Simulation summary

DFT (LDA) run on Al3Hf2Ru in R-3m finished: N(E) within ~0.2 eV of EF = 0.806 states/eV per atom